Computed values

| Formula | Symmetry | Case | Functional | Remark | Result |
|---|---|---|---|---|---|
| reaction dmbd* → CH3C(CH)C(CH2)CH3* + H* on Ru(0001) | - | dmbd: 2,3-dimethylbutadiene | harmonic transition-state theory on RPBE//rev-vdW-DF2 | - | log10 of the forward rate constant in s⁻¹ (200 °C) 11.5; log10 of the forward rate constant in s⁻¹ (300 °C) 11.8; log10 of the forward rate constant in s⁻¹ (400 °C) 12.0; log10 of the backward rate constant in s⁻¹ (300 °C, per site at unit coverages) 7.3; log10 of the reaction probability per collision from the gas (300 °C) -0.5 |
| gas-phase reaction Ti(C5Me5)I3 → Ti(C5Me5)I2 + I | - | - | a collision-limit estimate on PBE0-D3(BJ) | not checked against measurements; the functionals disagree widely | log10 of an upper bound on the high-pressure rate constant in s⁻¹ (200 °C) -6.5; log10 of an upper bound on the high-pressure rate constant in s⁻¹ (300 °C) -2.3; log10 of an upper bound on the high-pressure rate constant in s⁻¹ (400 °C) 0.6 |
| atomic O coadsorbed with 1.1 preadsorbed C₆H₆ per nm² on Mo(110) | - | surface cell area 1.75 nm² | rev-vdW-DF2 | - | shortest bond from adsorbate O to surface Mo 2.05 Å |
| amorphous mixed oxide of indium, gallium and zinc in the atomic proportions 2:2:1 | - | O atom (neighbours Ga at 1.88 Å (which has 4 O), Ga at 1.90 Å (4 O), In at 2.12 Å (6 O)), quenched structure 7, no defects | r2SCAN ΔSCF | not checked against measurements; a learned potential made the glass | core-level O 1s binding-energy shift (relative to its element's mean in the defect-free film) 0.59 eV |
| amorphous InGaZnO4 of low density (4.75 g/cm³) | - | O atom (bonded to 2 In and 2 Zn; 3.66 Å from the defect) at an O vacancy holding one H (charge -1; as H on metal; the missing O was bonded to 2 In and 1 Zn; nearest metals In at 1.4 Å, In at 2.4 Å, Zn at 2.6 Å, Ga at 3.1 Å and In at 3.7 Å) | DFT (r2SCAN) | not checked against measurements; a learned potential made the glass; metals trap two of the electrons, and in HSE06 such forms are almost never as stable as charge +1; without the cell's charged background, about 0.2 eV higher per unit of positive charge; with the core hole its sign may differ | initial-state O 1s binding-energy shift (relative to its element's mean in the defect-free film) 0.30 eV; initial-state O 1s binding-energy shift (relative to the same atom without the defect) -0.21 eV |
| amorphous Si₂₈B₆P₄O₇₅ (BPSG, 3 B : 2 P : 14 Si) | - | reaction B-O + H2 → B-H + H-O of one molecule with one B-O bond, for the bond with the lowest-lying transition state identified | PBE0-D3(BJ) on r2SCAN+rVV10 geometries | barely checked against measurements; the glass is a bond-switching model; probably about 0.2 eV too low, to judge by coupled cluster on molecules; the attacked bond doesn't fully break | activation barrier (from the molecule's lowest state beside the bond) 0.69 eV |
| antipolar orthorhombic Hf₀.₅Zr₀.₅O₂ (space group Pbca) with substitutional silicon at 3.12% of cation sites and charge-uncompensated vacancies at 1.56% of O sites | - | relaxed lattice parameters and positions (zero stress), one Zr₁₆Hf₁₅SiO₆₃ SQS, no configurational averaging | r2SCAN+rVV10 | not checked against measurements | theoretical band gap (counting any defect levels) 1.23 eV |
| gaseous PO(OMe) | - | name: methoxooxophosphorus | r2SCAN-D4//ωB97X-D3(BJ) | not checked against measurements | vertical ionization energy 10.55 eV; adiabatic ionization energy 10.18 eV; adiabatic electron affinity 0.42 eV; anion vertical detachment energy 0.83 eV |
| thermal ALD Rh on Rh(111), pulse sequence [RhCl(PF₃)₂]2 → H₂O₂ | - | doses: 10 Pa for 2 s then 100 Pa for 10 s, with 5 s purges | a mean-field microkinetic model on rev-vdW-DF2 (worse than guessing on published processes) | this model missed its lab check; no growth of Rh, with solid RhO2 favoured; that may be false, as this functional puts deposition too far uphill | net Rh growth per cycle (200 °C) 0.00 atoms/nm²; net Rh growth per cycle (300 °C) 0.00 atoms/nm²; net Rh growth per cycle (400 °C) 0.0074 atoms/nm² |
| amorphous mixed oxide of indium, gallium and zinc in the atomic proportions 3:1:1 | - | O atom (of those within 4 Å) whose 1s level changes most at an O vacancy (charge +2) | HSE06 ΔSCF on r2SCAN geometries | not checked against measurements; a learned potential made the glass; without the cell's charged background, about 0.2 eV higher per unit of positive charge; some sites aren't minima in HSE06; some sites include a lasting rearrangement of the glass | core-level O 1s binding-energy shift (relative to its element's mean in the defect-free film, mean over 16 sites) 0.45 eV; core-level O 1s binding-energy shift (relative to its element's mean in the defect-free film, lowest of 16 sites) -0.34 eV; core-level O 1s binding-energy shift (relative to its element's mean in the defect-free film, highest of 16 sites) 1.07 eV; core-level O 1s binding-energy shift (relative to its element's mean in the defect-free film, mean over the 3 sites where it's bonded to 2 In and 1 Ga) 0.61 eV; core-level O 1s binding-energy shift (relative to its element's mean in the defect-free film, mean over the 3 sites where it's bonded to 3 In) 0.17 eV |
| AlN (aluminum nitride) | - | silicon substituting for aluminum, direction-averaged, defect charge +1, carrier-phonon scattering not included | r2SCAN + T-matrix and Boltzmann transport | this method missed its lab check on dopants that give free carriers; the defect's scattering is probably a little low | threshold defect concentration (lowering the lattice thermal conductivity at 300 K by 10%) 9.3e+19 cm⁻³ |
| HfCl⁺ → Cl⁺ + Hf (gas phase) | - | - | ωB97M-V//ωB97X-D3(BJ) | not checked against measurements; includes a large, rough spin-orbit shift; spin-contaminated; an atom's spin-orbit lowering may be too small | dissociation energy at 0 K 11.08 eV |
| free-standing (001) slab of polar orthorhombic (Pca21) ZrO₂ with 6 cation layers | - | polarization axis c, -3% applied biaxial strain, adsorbate-free, faces identified by their as-cleaved polarity | PBEsol on r2SCAN+rVV10 geometries | not checked against measurements; the film left that phase as it relaxed, and what it became depends on the search | excess energy per surface area (mean of both faces, relative to the equally strained crystal) 1.289 J/m²; energy relative to the bulk monoclinic (P21/c) phase without strain 463.2 meV per cation; vacuum level at the polarization's positive face minus that at its negative face 0.00 eV |
| P42/nmc-phase Hf₀.₅Zr₀.₅O₂ with 6.25% Y and 6.25% Ga cation substitution, compensated by vacancies on 3.12% of the O sites | - | relaxed lattice parameters and positions (zero stress), one Hf₁₄Zr₁₄Y₂Ga₂O₆₂ SQS, no configurational averaging | HSE06 on r2SCAN+rVV10 geometries | not checked against measurements | highest filled level relative to the polar Pca21 phase's (aligned at the anions) -0.07 eV; lowest empty level relative to the polar Pca21 phase's (aligned at the anions) 0.48 eV |
| pair of neutral Li and Pt atoms in vacuum | - | energy: CM frame, scattering: classical, potential: repulsive part, state: lowest found | scalar-relativistic PBE0 | not checked against measurements | momentum-transfer cross section (at 100 eV) 2.08 Å²; momentum-transfer cross section (at 300 eV) 1.16 Å²; momentum-transfer cross section (at 1000 eV) 0.533 Å²; momentum-transfer cross section (at 3000 eV) 0.227 Å² |
| 4H-SiC | P6₃mc | selenium substituting for carbon, at a hexagonal (h) C lattice site, total spin moment 1 μB in the +1 charge state and 0 μB in the 0 charge state | hybrid DFT (HSE06) | such barriers missed their lab check, and real ones can be far lower | Marcus capture barrier (electron capture at charge +1) 0.00 eV; classical capture barrier from the configuration-coordinate curves (hole capture at charge 0) 2.23 eV |
| Ge-substituted wurtzite Al₀.₇₅Sc₀.₂₅N (cation-site fraction 18.8%) with compensating cation vacancies (cation-site fraction 6.25%) | - | zero stress, single Al₂₄Sc₁₂Ge₉N₄₈ SQS, lowest-energy unconstrained switching path found, 48 f.u. reversed | r2SCAN+rVV10 | - | volume per cation site (at the transition state) 23.03 Å³; c/a ratio (at the transition state) 1.534; theoretical band gap (at the transition state) 2.70 eV |
| O at the Σ7 (111) twist grain boundary in fcc Cu | - | interstitial, 0.86 solute atoms per nm² | r2SCAN + Landauer transport | this method missed its lab check on pure metals' clean boundaries; the solute changed the boundary's structure; may not be converged | specific resistance added to the clean boundary's 0.076 fΩ m²; specific resistance 0.180 fΩ m²; mean electron reflection probability 16.7 %; Landauer conductance per area 0.9288 ×10¹⁵ S/m² |
| ordered Hf₀.₅Zr₀.₅O₂ | Cmmm | gallium substituting for zirconium | DFT (r2SCAN) | this charge state isn't settled | Bader charge of the Ga atom (defect charge -3) 1.14 e |
| V | Im3̄m | hydrogen interstitial defect, most stable position, H coordination: 4 V, H source: H₂(g) | PBEsol on rescaled r2SCAN geometries | run without spin, though r2SCAN would give the crystal moments | solution energy (without zero-point energy) -0.51 eV; solution energy (with zero-point energy from r2SCAN) -0.39 eV |
| bare tungsten(110) | - | reaction HfCl4 → HfCl3* + Cl* at a full inhibitor layer of butyltrihydroxysilane (bound by Si(nBu)(OH)3 → SiC4H11O3* + ½ H2; 5.4 per nm²), 1.48 nm² periodic slab, gas held at 10 Pa | transition-state theory on r2SCAN+rVV10 | not checked against measurements; from a constrained structure, not a true saddle; the final products' energy is unknown; the inhibitors move aside, over an unknown barrier; the top may be a constrained point on the way into the layer; with estimated vibrations | log10 of the net rate per site in s⁻¹, ignoring competing reactions (150 °C) -37.7; log10 of the net rate per site in s⁻¹, ignoring competing reactions (250 °C) -30.7; log10 of the net rate per site in s⁻¹, ignoring competing reactions (350 °C) -26.0 |
| amorphous mixed oxide of indium, gallium and zinc in the atomic proportions 2:1:3 | - | Ga atom (bonded to 4 O; 3.64 Å from the defect) at an O vacancy (charge 0; the missing O was bonded to 2 In, 1 Ga and 1 Zn; nearest metals In at 1.9 Å, In at 2.2 Å, Ga at 2.4 Å, Zn at 3.0 Å and Zn at 3.4 Å) | LAK on r2SCAN geometries | such values missed their lab check; a learned potential made the glass; includes a lasting rearrangement of the glass | quadrupole coupling C_Q of ⁷¹Ga 15.9 MHz |
| LiNbO₃ (lithium niobium oxide) | R3c | LiNbO₃ structure, (0001) biaxial tension, equal in-plane strains, zero out-of-plane normal stress | DFT (r2SCAN) | not checked against measurements; approximate; only a few wavevectors were tested | true stress at the first instability (an elastic one) 9.30 GPa; engineering biaxial strain at the first instability 5.5 % |
| amorphous SiO₂ with 4.1 OH per 100 Å² of surface | - | reaction [C4H9O3P]H* + Mo(NtBu)2(NMe2)2 → [C4H9O3P]Mo(NtBu)2(NMe2)* + HNMe2 (Mo(NtBu)2(NMe2)2 = bis(tert-butylimido)bis(dimethylamido)molybdenum) at a full inhibitor layer of butylphosphonic acid (bound by BuPO3H2 + OH* → PC4H10O3* + H2O; 3.4 per nm²), 1.45 nm² periodic slab, gas held at 10 Pa | transition-state theory on rev-vdW-DF2//r2SCAN+rVV10 | not checked against measurements; from a constrained structure, not a true saddle; one patch of a glass that a learned potential made; the slab has a lower form; with estimated vibrations | log10 of the rate constant of the reaction from the adsorbed state in s⁻¹ (250 °C) 8.0; log10 of the reaction probability per collision (250 °C) -6.1 |
| bare Pt(111) slab | - | one impact of a neutral 14.3 eV Xe atom, approach at 45° from perpendicular, extrapolated incoming path passing two first-layer Pt atoms at 1.63 and 1.95 Å, target temperature 0 K, depth increasing inward from the highest host atom | r2SCAN molecular dynamics | one trajectory, not a mean | gain in potential energy (at 296.7 fs) 3.13 eV |
| polar Pca2₁ phase of HfO₂ with 3.12 cat.% Mg and compensating vacancies on 1.56% of O sites | - | Hf₃₁MgO₆₃ SQS (one configuration), (001) film strained biaxially by 0%, collective polarization reversal, o-t-o path | DFT (LDA) | not checked against measurements; the tetragonal structure is distorted | switching barrier 67.0 meV per formula unit; energy of the reversed state relative to the start, with the dopants left in place 8.9 meV per formula unit; spontaneous polarization (half the charge switched along c) 52.8 μC/cm² |
| molecular O₂ interstitial defect in amorphous InZnO (In/Zn = 1/2) | - | charge -2, as a peroxide ion, with O bonded to Zn at 2.04 Å, Zn at 2.05 Å, Zn at 2.39 Å, and O bonded to In at 2.17 Å, In at 2.34 Å | DFT (r2SCAN) | a learned potential made the glass; in a larger cell the conduction band may take its electrons | O-O bond length 1.483 Å; highest harmonic wavenumber of the defect's atoms, with the host held 878 cm-1; mean Bader charge of that O -0.71 e |
| SiI₃CH₃ adsorbed on C49 TiSi₂(021) with Si termination (a < c < b setting) | - | - | RPBE//rev-vdW-DF2 | the same calculation in rev-vdW-DF2 missed its lab check | adsorption energy (negative if bound) 0.37 eV; formation energy (against CH4(g), SiH4(g), HI(g) and H2(g)) -1.21 eV |
| amorphous indium-zinc oxide (1:1 In:Zn) | - | O atom (neighbours Zn at 2.05 Å (which has 4 O), Zn at 2.07 Å (4 O), In at 2.26 Å (6 O), In at 2.37 Å (6 O); 3.35 Å from the defect) at an O vacancy holding one H (charge -1; as H on metal; the missing O was bonded to 4 In; nearest metals In at 1.9 Å, In at 2.1 Å, In at 2.3 Å, In at 2.6 Å and Zn at 3.1 Å) | DFT (r2SCAN) | not checked against measurements; a learned potential made the glass; it may ionize in a larger cell; metals trap two of the electrons, and in HSE06 such forms are almost never as stable as charge +1; without the cell's charged background, about 0.2 eV higher per unit of positive charge; with the core hole its sign may differ | initial-state O 1s binding-energy shift (relative to its element's mean in the defect-free film) -0.53 eV; initial-state O 1s binding-energy shift (relative to the same atom without the defect) -0.59 eV |
| amorphous mixed oxide of indium, gallium and zinc in the atomic proportions 1:3:6 | - | Zn atom (neighbours O at 1.92, 1.96, 1.97 and 1.98 Å; nearest metal Zn at 2.97 Å; 4.26 Å from the defect) at interstitial H (charge 0; as H on metal; nearest metals Ga at 1.8 Å, Ga at 2.5 Å, Zn at 2.7 Å, Zn at 3.1 Å and Zn at 3.3 Å) | LAK on r2SCAN geometries | a learned potential made the glass; this form is never the stable one in HSE06 | net s spin on the atom (in its PAW sphere) -0.002 electrons; net p spin on the atom (in its PAW sphere) 0.004 electrons; net d spin on the atom (in its PAW sphere) 0.022 electrons |
| surface reaction SiH₂N(C(CH₃)(NCH(CH₃)₂))(CH(CH₃)₂)(ads) → iPr-amd(ads) + SiH₂(ads) on CoSi₂(111) with Si termination | - | iPr-amd: N,N'-diisopropylacetamidinate | r2SCAN+rVV10//rev-vdW-DF2 | not checked against measurements | reaction energy (each species adsorbed separately) -0.15 eV |
| ZrSi₂ (zirconium silicide) | Cmcm | randomly located zirconium vacancy defects (V_Zr), 5.9 defects per 100 lattice sites, i.e. 18% of the Zr sublattice | DFT (PBEsol) | - | shortest distance from Zr to the nearest Zr 3.35 Å; shortest distance from Zr to the nearest Si 2.59 Å; shortest distance from Si to the nearest Si 2.29 Å |